Computed values

Calculations on La on the Hf site in monoclinic hafnium dioxide (charge 0, spin 1/2, about C1 symmetry, nucleus: Hf with 7 O at 2.02 to 2.29 Å, 3.89 Å from the atom with the most spin) with HSE (remark: the isotropic part lacks core polarization) yield a ¹⁷⁷Hf isotropic hyperfine parameter a_iso of 3.53 MHz and a ¹⁷⁷Hf anisotropic hyperfine parameter b (A∥ = a + 2b) of 3.16 MHz.